[PBEsol on r²SCAN+rVV10 geometries] rock-salt MgO, (001) film at -2% biaxial strain, space group I4/mmm, pseudocubic axes a ≤ b (remark: this method missed its lab check): ion-clamped dielectric constant in the a direction = 3.09, ε^∞_bb = 3.09, ε^∞_cc = 3.17
[DFT (LDA)] TiO2 in the rutile structure, (110) film at +0.5% biaxial strain, space group Imma, the ideal rutile cell's axes a ≤ b (remark: the same calculation in PBEsol on the r2SCAN+rVV10 structure missed its lab check; its symmetry isn't settled): ion-clamped dielectric constant in the a direction = 7.43, ε^∞_bb = 7.43, ε^∞_cc = 8.89
[DFT (LDA)] perovskite SrTiO3 with 1 In and 1 Nb both substituting for Ti per 4 formula units, lowest-energy config. found, stress = 0, SG P1, pseudocubic a ≤ b ≤ c (remark: the same calculation in PBEsol on the r2SCAN+rVV10 structure missed its lab check): ion-clamped dielectric constant in the a direction = 5.36, ε^∞_bb = 5.39, ε^∞_cc = 5.37
[DFT (LDA)] (In + V)-doped rutile TiO2 (8-f.u. cell, Ti sites substituted with 1 In and 1 V), most stable ordering identified (P1), optimized at zero stress, undistorted rutile axes labeled so that a ≤ b (remark: the same calculation in PBEsol on the r2SCAN+rVV10 structure missed its lab check): ion-clamped dielectric constant in the a direction = 6.80, ε^∞_bb = 6.71, ε^∞_cc = 7.93
[DFT-PBEsol] rutile-type TiO2 with 2 substitutional Al on the Ti sublattice and 1 vacancy on the O sublattice per 16-formula-unit cell, lowest-energy config. found, (110) film, ε_biaxial = +1%, SG Cm, ideal rutile axes a ≤ b (remark: the same calculation in PBEsol on the r2SCAN+rVV10 structure missed its lab check; the rutile cell can't hold a distortion that may lower it; for one orientation of the dopants): ion-clamped dielectric constant in the a direction = 6.14, ε^∞_bb = 6.14, ε^∞_cc = 7.42
[DFT (LDA)] Sr-site-substituted SrTiO3 in the perovskite structure (1 Ba per 4 f.u.), (001) film clamped to the lattice of SrVO3, space group Cmm2, pseudocubic axes a ≤ b (remark: the same calculation in PBEsol on the r2SCAN+rVV10 structure missed its lab check; for one orientation of the dopants): ion-clamped dielectric constant in the a direction = 6.33, ε^∞_bb = 6.26, ε^∞_cc = 5.65
[DFT (LDA)] rutile-type TiO2 with 2 substitutional Sc on the Ti sublattice and 1 vacancy on the O sublattice per 8-formula-unit cell, most stable of the arrangements considered, (110) epilayer, -2% equibiaxial strain, symmetry Imm2, ideal rutile lattice directions, a no longer than b (remark: the same calculation in PBEsol on the r2SCAN+rVV10 structure missed its lab check; for one orientation of the dopants): ion-clamped dielectric constant in the a direction = 5.65, ε^∞_bb = 5.65, ε^∞_cc = 6.33
[DFT-PBEsol] rutile-type TiO2 with 1 substitutional Zn on the Ti sublattice and 1 vacancy on the O sublattice per 16-formula-unit cell, energetically most favorable arrangement found, stress-free monoclinic cell (Cm), referred to ideal rutile axes with a ≤ b (remark: the same calculation in PBEsol on the r2SCAN+rVV10 structure missed its lab check): ion-clamped dielectric constant in the a direction = 6.71, ε^∞_bb = 6.71, ε^∞_cc = 7.92
[DFT-PBEsol] perovskite SrTiO3 with 1 La and 1 Li both substituting for Sr per 8 formula units, lowest arrangement found, stress-free, space group Amm2, pseudocubic axes a ≤ b ≤ c (remark: the same calculation in PBEsol on the r2SCAN+rVV10 structure missed its lab check): ion-clamped dielectric constant in the a direction = 6.07, ε^∞_bb = 5.90, ε^∞_cc = 5.90
[PBEsol on r²SCAN+rVV10 geometries] coherent rutile TiO2/GeO2 multilayer with periodic (100) stacking, 3 + 1 cation layers per period, relaxed at zero stress, P2/m, referred to the ideal rutile unit cell axes (remark: this method missed its lab check): ion-clamped dielectric constant in the a direction = 6.34, ε^∞_bb = 6.38, ε^∞_cc = 7.85
[DFT (LDA)] rutile TiO2 with 4 Ta for Ti and 1 Ti vacancy in 12 formula units, lowest arrangement found, stress-free, space group Pmmm, the ideal rutile cell's axes a ≤ b (remark: the same calculation in PBEsol on the r2SCAN+rVV10 structure missed its lab check; the rutile cell can't hold a distortion that may lower it): ion-clamped dielectric constant in the a direction = 6.55, ε^∞_bb = 6.55, ε^∞_cc = 6.96
[DFT (LDA)] anatase TiO2 supercell of 8 formula units with 2 Ti replaced by Al and 1 O vacancy, most stable configuration found, cell and ions fully relaxed, P-1 symmetry, ideal anatase axes (a ≤ b) (remark: the same calculation in PBEsol on the r2SCAN+rVV10 structure missed its lab check; the anatase cell is partly reconstructed; a lower form of the anatase cell exists; its symmetry isn't settled): ion-clamped dielectric constant in the a direction = 5.54, ε^∞_bb = 5.61, ε^∞_cc = 5.64
[DFT (LDA)] a (100) superlattice of rutile TiO2 and HfO2, 3 and 3 cation planes in turn, stress-free, space group P2, the ideal rutile cell's axes (remark: the same calculation in PBEsol on the r2SCAN+rVV10 structure missed its lab check): ion-clamped dielectric constant in the a direction = 5.66, ε^∞_bb = 5.83, ε^∞_cc = 6.22
[DFT-PBEsol] anatase TiO2 supercell of 12 formula units with 1 Ti replaced by Mg and 1 O vacancy, relaxed to zero stress, lowest-energy configuration sampled, SG P1, axes as in ideal anatase, a ≤ b (remark: the same calculation in PBEsol on the r2SCAN+rVV10 structure missed its lab check): ion-clamped dielectric constant in the a direction = 6.17, ε^∞_bb = 5.73, ε^∞_cc = 5.67
[r²SCAN+rVV10] TiO2 in the rutile structure, epitaxial (111) film, 25% of the misfit to IrO2 accommodated elastically, space group C2/m, undistorted rutile axes with a ≤ b (remark: not checked against measurements; its symmetry isn't settled; from finite fields, so perhaps 2-3% low): ion-clamped dielectric constant in the a direction = 6.35, ε^∞_bb = 6.35, ε^∞_cc = 7.60
[DFT-PBEsol] rutile-type TiO2 with 2 substitutional Al on the Ti sublattice and 1 vacancy on the O sublattice per 16-formula-unit cell, IrO2-clamped (110) epitaxial film, most stable arrangement identified, space group Cm, ideal rutile axis convention with a ≤ b (remark: the same calculation in PBEsol on the r2SCAN+rVV10 structure missed its lab check; the rutile cell can't hold a distortion that may lower it; for one orientation of the dopants): ion-clamped dielectric constant in the a direction = 6.29, ε^∞_bb = 6.29, ε^∞_cc = 6.72
[PBEsol on r²SCAN+rVV10 geometries] rutile-type TiO2 with 2 substitutional Al on the Ti sublattice and 1 vacancy on the O sublattice per 8-formula-unit cell, epitaxial (101) film at 50% of the coherent strain on RuO2, lowest in energy of the configurations tested, P1, referred to ideal rutile axes (remark: this method missed its lab check): ion-clamped dielectric constant in the a direction = 5.62, ε^∞_bb = 5.57, ε^∞_cc = 6.52
[PBEsol on r²SCAN+rVV10 geometries] perovskite (SrTiO3)_4 cell with 1 O missing and Sc occupying 2 of the Ti positions, minimum-energy configuration among those sampled, fully optimized, Cm symmetry, a ≤ b ≤ c in pseudocubic notation (remark: this method missed its lab check): ion-clamped dielectric constant in the a direction = 4.76, ε^∞_bb = 4.77, ε^∞_cc = 4.57
[PBEsol on r²SCAN+rVV10 geometries] perovskite-phase SrTiO3 with 2 gadolinium substituted for strontium and 1 strontium vacancy for every 4 formula units, configuration: lowest-energy found, stress: none, space group: Pm, axes: pseudocubic (a ≤ b ≤ c) (remark: this method missed its lab check): ion-clamped dielectric constant in the a direction = 5.88, ε^∞_bb = 5.93, ε^∞_cc = 6.18
[PBEsol on r²SCAN+rVV10 geometries] rutile TiO2 with 1 Al for Ti and 1 Cl for O in 16 formula units, lowest arrangement found, stress-free, space group Cm, the ideal rutile cell's axes a ≤ b (remark: this method missed its lab check; the rutile cell can't hold a distortion that may lower it): ion-clamped dielectric constant in the a direction = 6.67, ε^∞_bb = 6.67, ε^∞_cc = 8.18
[PBEsol on r²SCAN+rVV10 geometries] perovskite-type SrZrO3, biaxially strained (110) film, ε = -2%, Pnma structure, pseudocubic axes apc ≤ bpc (remark: this method missed its lab check): ion-clamped dielectric constant in the a direction = 4.68, ε^∞_bb = 4.68, ε^∞_cc = 4.64
[DFT-PBEsol] Te-substituted anatase TiO2 (2 Te on Ti sites per 8 formula units), single SQS, zero stress, space group P-1, ideal anatase axes with a ≤ b (remark: the same calculation in PBEsol on the r2SCAN+rVV10 structure missed its lab check): ion-clamped dielectric constant in the a direction = 5.48, ε^∞_bb = 6.13, ε^∞_cc = 6.21
[DFT (LDA)] anatase TiO2 supercell of 8 formula units with 1 Pb and 2 Ta substituting for Ti, relaxed to zero stress, lowest-energy configuration sampled, SG P2, axes as in ideal anatase, a ≤ b (remark: the same calculation in PBEsol on the r2SCAN+rVV10 structure missed its lab check; one mode may be slightly unstable): ion-clamped dielectric constant in the a direction = 6.23, ε^∞_bb = 6.23, ε^∞_cc = 5.67
[DFT (LDA)] perovskite-type SrTiO3/BaTiO3 superlattice with (111) interfaces, 1/1 cation-layer stacking, stress-free, R3m symmetry, apc ≤ bpc ≤ cpc (remark: the same calculation in PBEsol on the r2SCAN+rVV10 structure missed its lab check): ion-clamped dielectric constant in the a direction = 6.35, ε^∞_bb = 6.35, ε^∞_cc = 6.35
[DFT-PBEsol] perovskite (SrTiO3)_8 cell with 1 Sr missing and Nb occupying 2 of the Ti positions, lowest-energy config. found, stress = 0, SG P2, pseudocubic a ≤ b ≤ c (remark: the same calculation in PBEsol on the r2SCAN+rVV10 structure missed its lab check): ion-clamped dielectric constant in the a direction = 6.08, ε^∞_bb = 6.12, ε^∞_cc = 5.84
[DFT (LDA)] SrTiO3-based perovskite alloy with 1 Ta on the Ti sublattice and 1 N on the O sublattice per 8 formula units, lowest-energy config. found, stress = 0, SG P1, pseudocubic a ≤ b ≤ c (remark: the same calculation in PBEsol on the r2SCAN+rVV10 structure missed its lab check): ion-clamped dielectric constant in the a direction = 6.25, ε^∞_bb = 6.25, ε^∞_cc = 6.67
[DFT-PBEsol] Zr-substituted anatase TiO2 (5 Zr on Ti sites per 8 formula units), one SQS supercell relaxed to zero stress, P2 symmetry, parent anatase axes, a ≤ b (remark: the same calculation in PBEsol on the r2SCAN+rVV10 structure missed its lab check): ion-clamped dielectric constant in the a direction = 5.33, ε^∞_bb = 5.33, ε^∞_cc = 4.93
[DFT-PBEsol] anatase TiO2 with 1 Zn for Ti and 2 interstitial H in 8 formula units, lowest arrangement found, stress-free, space group P1, the ideal anatase cell's axes a ≤ b (remark: the same calculation in PBEsol on the r2SCAN+rVV10 structure missed its lab check): ion-clamped dielectric constant in the a direction = 6.50, ε^∞_bb = 6.50, ε^∞_cc = 5.62
[PBEsol on r²SCAN+rVV10 geometries] perovskite-type SrTiO3/BaTiO3 superlattice with (001) interfaces, 3 and 1 cation planes in turn, stress-free, space group Cm, pseudocubic axes a ≤ b (remark: this method missed its lab check; its symmetry isn't settled): ion-clamped dielectric constant in the a direction = 6.20, ε^∞_bb = 6.20, ε^∞_cc = 6.16
[PBEsol on r²SCAN+rVV10 geometries] anatase TiO2 supercell of 16 formula units with 1 Al and 1 Ta substituting for Ti, lowest-energy configuration found, zero stress, space group Pmm2, ideal anatase axes a ≤ b (remark: this method missed its lab check): ion-clamped dielectric constant in the a direction = 6.49, ε^∞_bb = 6.49, ε^∞_cc = 5.96
[DFT-PBEsol] rutile-type TiO2 with 1 Al and 1 Ta substituted on the Ti sublattice per 8-formula-unit cell, IrO2-clamped (110) epitaxial film, most stable arrangement identified, space group Cm, ideal rutile axis convention with a ≤ b (remark: the same calculation in PBEsol on the r2SCAN+rVV10 structure missed its lab check; for one orientation of the dopants): ion-clamped dielectric constant in the a direction = 6.54, ε^∞_bb = 6.54, ε^∞_cc = 7.06
[DFT-PBEsol] anatase TiO2 supercell of 12 formula units with 2 Ti replaced by Al and 1 O vacancy, most stable configuration found, cell and ions fully relaxed, C2/m symmetry, ideal anatase axes (a ≤ b) (remark: the same calculation in PBEsol on the r2SCAN+rVV10 structure missed its lab check): ion-clamped dielectric constant in the a direction = 5.83, ε^∞_bb = 5.58, ε^∞_cc = 5.59